optB88-vdW//r²SCAN+rVV10 gives MoOCl4 adsorbed on amorphous HfO2 surface with an OH density of 6.7 nm⁻² (1.19 nm² surface unit cell) (remark: not checked against measurements; includes a rearrangement of the surface; one patch of a glass that a learned potential made) an E_ads of the molecule (negative = bound) of -1.97 eV.
HSE predicts that a defect pair of a magnesium-on-silicon substitution and a nitrogen-on-oxygen substitution in α-quartz SiO2 (charge +2, spin 1/2, about C1 symmetry, nucleus: Mg with 4 O at 1.82 to 2.14 Å, part of the defect, 2.88 Å from the atom with the most spin) (remark: the isotropic part lacks core polarization) has a ²⁵Mg A-tensor eigenvalue closest to zero of -2.34 MHz, a ²⁵Mg A-tensor eigenvalue ranked second by absolute value of -2.51 MHz and a principal value of A(²⁵Mg) with the greatest magnitude of -3.34 MHz.
r²SCAN predicts that an O atom (bonded to 1 Ga and 3 Zn; 3.57 Å from the defect) at an O vacancy holding one H (charge -1; as H on metal; the missing O was bonded to 1 In and 3 Zn; nearest metals Zn at 1.6 Å, Zn at 1.8 Å, In at 2.0 Å, Zn at 2.2 Å and Zn at 3.1 Å) in amorphous oxide with a metal composition of In:Ga:Zn = 5:1:6 (remark: such values missed their lab check; a learned potential made the glass; it may ionize in a larger cell; metals trap two of the electrons, and in HSE06 such forms are almost never as stable as charge +1) has a C_Q(¹⁷O) of -3.90 MHz and an EFG tensor asymmetry of 0.16.
RPBE//rev-vdW-DF2 gives HI adsorbed on the F-precovered Al-terminated θ-CuAl2(001) surface (10.9 F atoms/nm²) (1.46 nm² surface supercell) (remark: the same calculation in rev-vdW-DF2 missed its lab check on clean surfaces; the surface itself rearranges; the layer rearranges into a lower form than its reference; an adsorbed state may be short-lived; the search may have missed a lower arrangement of the layer; may include a further rebuilding of the surface) an adsorption energy relative to that on the clean surface (positive = destabilized) of 0.43 eV.
GGA-PBEsol gives randomly distributed substitutional Cl on N sites in trigonal Ta2N [P-3m1] (9% of N sites, equivalent to 3.0 per 100 total lattice sites) (remark: many defects may have changed form on relaxing) a typical nearest-neighbour Cl–Cl separation of 4.66 Å, a typical dNN(Cl→N) of 3.06 Å, a typical dNN(Cl→Ta) of 2.40 Å, a typical nearest-neighbour N–N separation of 3.05 Å, a typical dNN(N→Ta) of 2.15 Å and a typical nearest-neighbour Ta–Ta separation of 2.91 Å.
PBE0-D3(BJ) gives the gas-phase reaction BMe2(iPr) → BMe2 + iPr (remark: not checked against measurements) a bond dissociation enthalpy at 298 K of 381.6 kJ/mol and a reaction entropy at a temperature of 298 K and a pressure of 1 bar of 191 J/(mol K).
transition-state theory on r²SCAN+rVV10 gives the reaction MoCl5 → MoCl4* + Cl* at a full inhibitor layer of acetic acid (bound by AcOH → C2H3O2* + ½ H2; 6.7 per nm²), less one molecule per cell, on bare Cu(111) (1.48 nm² cell, gas at 10 Pa) (remark: not checked against measurements; from a constrained structure, not a true saddle; the inhibitors move aside, over an unknown barrier; the top may be a constrained point on the way into the layer; with estimated vibrations) a log10 of the backward rate constant (s⁻¹) at 400 °C of 2.7.
GGA-PBEsol predicts that B4-type GaN with 25% of its cation sites occupied by Sc, columnar dopant ordering along the c axis (fully relaxed Ga36Sc12N48 supercell, single-domain) (remark: not checked against measurements) has an e33 piezoelectric coefficient of 1.36 C/m², an e31 piezoelectric coefficient of -0.48 C/m², an e15 piezoelectric coefficient of -0.28 C/m² and an e31,f piezoelectric coefficient of a substrate-clamped film of -1.05 C/m².
optB88-vdW//rev-vdW-DF2 predicts that CH3CH2OH adsorbed on Ru(0001) in the presence of 1.3 preadsorbed ethylbenzene molecules per nm² (1.59 nm² cell, PhEt: ethylbenzene) (remark: the same calculation in rev-vdW-DF2 missed its lab check on clean surfaces; the clean surface's cell may differ in width) has an adsorption energy relative to that on the clean surface (positive = destabilized) of 0.09 eV.
r²SCAN+rVV10 predicts that the reaction Al-O + NH3 → Al-NH2 + H-O of one molecule with one Al-O bond in a-HfAl2O5 (bond selected as typical, Al–O distance 1.82 Å, first shell of 5 O for the attacked Al and 3 Al for the leaving O, Al–O–Al angles involving the bond 98°, 132°) (remark: barely checked against measurements; a learned potential made the glass; other bonds change too; probably about 0.2 eV too low, to judge by coupled cluster on molecules; the search is unsure in glasses with a metal; the attacked bond doesn't fully break) has a transition-state energy relative to the gas-phase molecule and pristine glass of 2.87 eV.
HSE06-D3(BJ)//r²SCAN+rVV10 with a CCSD(T) cluster correction gives the etch step (*Si)(*SiH)2SiF + HF(g) + HF(g) → (*Si)(*SiH)SiF2 + *SiH2 + HF(g) (HF breaking the Si-Si chain bond, with a second HF as the proton's relay) on (110) surface of silicon with every outermost atom terminated by a single hydrogen atom (1.25 nm² supercell) (remark: not checked against measurements) a ΔE_ads of the co-adsorbed reactant pair (negative if favorable) of -0.60 eV, an energy of reaction for infinitely separated reactants and products of -0.34 eV, an adsorbed product complex energy with respect to the isolated reactants of -0.56 eV and a desorption energy E_des of the volatile product of 0.22 eV.
r²SCAN+rVV10 gives boron-doped wurtzite AlN (6.25% of cation sites) (cell relaxed to zero stress, single Al45B3N48 SQS, all units switched together via the layered hexagonal phase) (remark: this method missed its lab check; real films switch at far lower fields) an intrinsic switching field from the maximum slope of the energy path, forward of 33.5 MV/cm and a backward intrinsic coercive field (maximum-slope estimate from the switching path) of 33.6 MV/cm.
a mean-field microkinetic model on RPBE//rev-vdW-DF2 (worse than guessing on published processes) gives ABC-type thermal ALD of PtSi (A = Pt(CH2CHCH2)2, B = SiCl4, C = H2) on Si-terminated PtSi(011) (cell axes b < a < c) (doses: 10 Pa for 2 s then 100 Pa for 10 s then 100 Pa for 10 s, with 5 s purges) (remark: this model missed its lab check; growth from the precursor alone may be false; the model has no sink for the precursor's carbon, so any that stays limits growth; saturation is unsure, as dense layers rebuild the surface; self-limited growth, off the film's composition, with solid C favoured) a net areal density of Pt atoms added per cycle at 300 °C of 2.0 atoms/nm² and a net areal density of Si atoms added per cycle at 300 °C of 0.00 atoms/nm².
ωB97M-V/C-PCM//B3LYP-D4 gives the aqueous cleavage of the V-O bond of VO(OH)2-OVO(OH)2 (a cluster model of V2O5) by H2O2 (keeping its O-O bond) (3 further explicit waters, etchant at 1 mol/L, a path on which the metal first binds the new group) (remark: this method missed its lab check; in ωB97M-V/SMD it lies below a neighboring minimum, so is no barrier from that side; includes the metal's uptake of water; the metal may hold too few waters; forms with a further bridge, which can be much lower, were left out) a Gibbs free energy of the second transition state (H transfer) relative to the separated reactants at 25 °C of 47.3 kJ/mol.
LAK on r²SCAN geometries predicts that an O atom (bonded to 1 In and 3 Zn; 3.18 Å from the defect) at interstitial H (charge +1; as a hydroxyl; nearest metals Ga at 2.5 Å, Zn at 2.5 Å, Zn at 2.7 Å, Ga at 2.8 Å and Ga at 3.0 Å) in amorphous InGaZnO4 (remark: such values missed their lab check; a learned potential made the glass; includes a lasting rearrangement of the glass) has a C_Q(¹⁷O) of -1.23 MHz.
r²SCAN-D4/SMD//B3LYP-D4 with 12 explicit outer waters gives the solution-phase binding step Cl⁻ + [ZnCl3(H2O)]⁻ ⇄ [ZnCl4]²⁻ + H2O (solvent: water) (remark: the same calculation in ωB97M-V/SMD missed its lab check; the method's mean absolute error on like measurements is 1.9 log units) a log10 K_assoc at T = 25 °C of -2.3.
HSE06 on r²SCAN geometries gives an O atom (bonded to 1 Ga and 3 Zn; 3.18 Å from the defect) at interstitial H (charge -1; as a hydroxyl; nearest metals Ga at 2.3 Å, Zn at 2.4 Å, Ga at 2.7 Å, Ga at 2.8 Å and Zn at 2.9 Å) in amorphous Ga-Zn mixed oxide with a molar Ga-to-Zn ratio of 1:2 (remark: such values missed their lab check; a learned potential made the glass; metals trap two of the electrons, and in HSE06 such forms are almost never as stable as charge +1; the sign means little, as η is near 1) a C_Q(¹⁷O) of 3.06 MHz.
HSE predicts that an O vacancy with added 2 F near the interface of amorphous HfO2 on amorphous InGaZnO4 (0.8 Å into the amorphous InGaZnO4 from interface 1) (remark: one site in one model; shallow levels aren't counted; includes a wider rearrangement of the stack) has a Fermi-level-independent charge state in the band gap of amorphous InGaZnO4 of 0.00 e.
RPBE + dilute-defect thermodynamics predicts that hexagonal VSi2 [P6_222] (V-rich by 0.2 at.%) (remark: the same calculation in r2SCAN missed its lab check on diffusion in compounds) has an effective activation energy of Si vacancy diffusion along the c axis at 300 °C (formation + migration) of 1.97 eV, an apparent activation energy for diffusion parallel to c by the Si interstitial mechanism at 300 °C, formation and migration energies combined of 5.72 eV and a Q_eff (V interstitial, ∥ c, 300 °C), formation plus migration of 5.19 eV.
ωB97M-V//ωB97X-D3(BJ) gives the gas-phase dissociative ionization e⁻ + TaF3Cl2 → TaF3Cl + Cl⁺ + 2 e⁻ (remark: not checked against measurements) an Eth (thermochemical, 0 K) of 17.10 eV.
ωB97M-V//ωB97X-D3(BJ) gives gaseous In(allyl)2⁻ (anion of: bis(allyl)indium) a ground-state multiplicity of 1.
DD-RSH-CAM gives a zinc-on-cerium substitution in ceria (CeO2) [Fm-3m] (remark: r2SCAN misplaces the host's 4f levels; a charge may not be stable) an E(4+/3+) - E_VBM of 1.49 eV, an E_CBM - E(4+/3+) of 3.64 eV, an E(3+/2+) - E_VBM of 1.68 eV, an E_CBM - E(3+/2+) of 3.46 eV, an E(2+/1+) - E_VBM of 1.68 eV and an E_CBM - E(2+/1+) of 3.45 eV.
a collision-limit estimate on ωB97M-V//PBE0-D3(BJ) predicts that the gas-phase reaction [Sc(NMe2)3]2 → 2 Sc(NMe2)3 (remark: not checked against measurements) has a log10(k∞,max/s⁻¹) at 200 °C of -8.6, a log10(k∞,max/s⁻¹) at 300 °C of -3.7 and a log10(k∞,max/s⁻¹) at 400 °C of -0.4.
B2GP-PLYP-D3(BJ)//ωB97X-D3(BJ) gives the gas-phase dissociative ionization e⁻ + FSO3H → SO2(OH) + F⁺ + 2 e⁻ (parent molecule: fluorosulfonic acid) (remark: not checked against measurements) an Eth (thermochemical, 0 K) of 21.79 eV.